Calculated properties

Ba2Sr6Au (space group Fm-3m) / r²SCAN / plasma frequency ωp 1.64 eV / r.m.s. Fermi speed 2.11 ×10⁵ m/s / product of resistivity and mean free path 43.4 ×10⁻¹⁶ Ω m²
La3RuIn (space group P6_3/mmc) / r²SCAN / plasma frequency ωp 2.02 eV / r.m.s. Fermi speed 3.10 ×10⁵ m/s / product of resistivity and mean free path 42.6 ×10⁻¹⁶ Ω m² / smallest intraband plasma frequency 1.95 eV / largest principal value of ωp 2.15 eV / product of resistivity and electron mean free path along the most favourable axis 38.8 ×10⁻¹⁶ Ω m²
AgGa (space group Pnma) / r²SCAN / plasma frequency ωp 5.88 eV / r.m.s. Fermi speed 10.2 ×10⁵ m/s / product of resistivity and mean free path 15.3 ×10⁻¹⁶ Ω m² / smallest intraband plasma frequency 4.53 eV / largest principal value of ωp 7.27 eV / product of resistivity and electron mean free path along the most favourable axis 10.5 ×10⁻¹⁶ Ω m²
SbTeSe3 (space group P2_1/m) / r²SCAN+rVV10 / plasma frequency ωp 2.76 eV / r.m.s. Fermi speed 10.6 ×10⁵ m/s / product of resistivity and mean free path 68.6 ×10⁻¹⁶ Ω m² / smallest intraband plasma frequency 0.20 eV / largest principal value of ωp 4.76 eV / product of resistivity and electron mean free path along the most favourable axis 23.0 ×10⁻¹⁶ Ω m²
Sr2Ir3PdSb4 (space group P-4m2) / r²SCAN / plasma frequency ωp 3.83 eV / r.m.s. Fermi speed 4.93 ×10⁵ m/s / product of resistivity and mean free path 18.1 ×10⁻¹⁶ Ω m² / smallest intraband plasma frequency 2.50 eV / largest principal value of ωp 4.34 eV / product of resistivity and electron mean free path along the most favourable axis 13.7 ×10⁻¹⁶ Ω m²
V2Ru3Ga (space group P4/mmm) / r²SCAN / plasma frequency ωp 3.97 eV / r.m.s. Fermi speed 3.57 ×10⁵ m/s / product of resistivity and mean free path 12.8 ×10⁻¹⁶ Ω m² / smallest intraband plasma frequency 1.34 eV / largest principal value of ωp 4.77 eV / product of resistivity and electron mean free path along the most favourable axis 9.02 ×10⁻¹⁶ Ω m²
Ba6AgN (space group R-3) / r²SCAN / plasma frequency ωp 1.43 eV / r.m.s. Fermi speed 2.08 ×10⁵ m/s / product of resistivity and mean free path 54.4 ×10⁻¹⁶ Ω m² / smallest intraband plasma frequency 1.36 eV / largest principal value of ωp 1.56 eV / product of resistivity and electron mean free path along the most favourable axis 49.1 ×10⁻¹⁶ Ω m²
BaNi2In2 (space group C2/m) / r²SCAN / plasma frequency ωp 3.95 eV / r.m.s. Fermi speed 4.69 ×10⁵ m/s / product of resistivity and mean free path 15.8 ×10⁻¹⁶ Ω m² / smallest intraband plasma frequency 3.22 eV / largest principal value of ωp 4.55 eV / product of resistivity and electron mean free path along the most favourable axis 11.3 ×10⁻¹⁶ Ω m²
SrZnGa2 (space group Pnma) / r²SCAN / plasma frequency ωp 3.00 eV / r.m.s. Fermi speed 4.55 ×10⁵ m/s / product of resistivity and mean free path 26.0 ×10⁻¹⁶ Ω m² / smallest intraband plasma frequency 2.03 eV / largest principal value of ωp 4.09 eV / product of resistivity and electron mean free path along the most favourable axis 14.3 ×10⁻¹⁶ Ω m²
Ti8GeSb2 (space group C2/m) / r²SCAN / plasma frequency ωp 1.56 eV / r.m.s. Fermi speed 1.64 ×10⁵ m/s / product of resistivity and mean free path 36.0 ×10⁻¹⁶ Ω m² / smallest intraband plasma frequency 1.42 eV / largest principal value of ωp 1.73 eV / product of resistivity and electron mean free path along the most favourable axis 27.5 ×10⁻¹⁶ Ω m²
MgPtTe (space group F-43m) / r²SCAN / plasma frequency ωp 2.55 eV / r.m.s. Fermi speed 6.13 ×10⁵ m/s / product of resistivity and mean free path 48.9 ×10⁻¹⁶ Ω m²
Sr10Ge6F (space group I-42m) / r²SCAN / plasma frequency ωp 1.26 eV / r.m.s. Fermi speed 1.94 ×10⁵ m/s / product of resistivity and mean free path 68.6 ×10⁻¹⁶ Ω m² / smallest intraband plasma frequency 0.54 eV / largest principal value of ωp 1.49 eV / product of resistivity and electron mean free path along the most favourable axis 50.1 ×10⁻¹⁶ Ω m²
Y3Pt7Au2 (space group R-3m) / r²SCAN / plasma frequency ωp 2.95 eV / r.m.s. Fermi speed 3.43 ×10⁵ m/s / product of resistivity and mean free path 20.7 ×10⁻¹⁶ Ω m² / smallest intraband plasma frequency 2.81 eV / largest principal value of ωp 3.02 eV / product of resistivity and electron mean free path along the most favourable axis 19.8 ×10⁻¹⁶ Ω m²
Sc3HfZn2 (space group P4/mmm) / r²SCAN / plasma frequency ωp 3.28 eV / r.m.s. Fermi speed 3.23 ×10⁵ m/s / product of resistivity and mean free path 15.8 ×10⁻¹⁶ Ω m² / smallest intraband plasma frequency 2.14 eV / largest principal value of ωp 3.72 eV / product of resistivity and electron mean free path along the most favourable axis 12.7 ×10⁻¹⁶ Ω m²
Ti3NbPt12 (space group P4/mmm) / r²SCAN / plasma frequency ωp 2.61 eV / r.m.s. Fermi speed 2.69 ×10⁵ m/s / product of resistivity and mean free path 23.3 ×10⁻¹⁶ Ω m² / smallest intraband plasma frequency 2.04 eV / largest principal value of ωp 2.85 eV / product of resistivity and electron mean free path along the most favourable axis 19.5 ×10⁻¹⁶ Ω m²
Ni2RuInB (space group P4/mmm) / r²SCAN / plasma frequency ωp 2.35 eV / r.m.s. Fermi speed 3.69 ×10⁵ m/s / product of resistivity and mean free path 34.4 ×10⁻¹⁶ Ω m² / smallest intraband plasma frequency 2.21 eV / largest principal value of ωp 2.41 eV / product of resistivity and electron mean free path along the most favourable axis 33.5 ×10⁻¹⁶ Ω m²